Computed values

copper (Cu) in Fm-3m, Si adatom on the (111) surface, surface: vicinal (557) (no reconstruction), step: type A (close-packed, square microfacet), terrace width: 12.4 Å, coverage: 1 Si per 7.6 Å of step, site: terrace-center hcp, coordination: 3 terrace Cu; RPBE on rescaled PBEsol geometries (remark: not checked against measurements); E − E(most stable terrace site) 0.03 eV
Ru in P63/mmc, adsorbed atomic P on the (0001) surface, unreconstructed, with the B step (close-packed, with a triangular microfacet), on the vicinal (01-19) surface with terraces 10.5 Å wide on average, between A and B steps in turn, one P per 8.1 Å of step, with P at the step, bonded to 1 Ru of the step's foot, 2 Ru of the terrace and 2 Ru of the step's edge; GGA-PBEsol (remark: not checked against measurements); E − E(most stable terrace site) -0.48 eV